First-principles data

Crystal	Space group	System	Theory	50% thermal conductivity accumulation frequency at 100 nm grain size [cm⁻¹]	90% thermal conductivity accumulation frequency at 100 nm grain size [cm⁻¹]
monoclinic O4 Te1 Zn1	P2/c	at 600 K	r2SCAN meta-GGA	87	447
Ca2HfO4	Pbca	at 600 K	r2SCAN meta-GGA	72	287
triclinic Ga2 S1 Te3 Zn1	P1	at 300 K	r²SCAN+rVV10	45	78
AlSiP3	Pnma	at 600 K	r2SCAN meta-GGA	113	239
orthorhombic Ho2 S4 Zn1	Pnma	at 300 K	r2SCAN meta-GGA	43	102
monoclinic B2 K2 S7	C2/c	at 600 K	r2SCAN meta-GGA	38	180
OsGa3	P42/mnm	at 300 K	r2SCAN meta-GGA	65	137
double perovskite Ba2LuRuO6	-	at 300 K	r2SCAN meta-GGA	125	216
monoclinic Ge1 Mg1 O8 P2	C2/m	at 300 K	r2SCAN meta-GGA	131	299
monoclinic silver(II) oxide	-	at 300 K	r2SCAN meta-GGA	89	257
monoclinic Au2 F8 Ni1	P21/c	at 600 K	r²SCAN+U	39	159
orthorhombic Mn3 O10 Sr4	Cmce	at 300 K	r²SCAN+U	90	454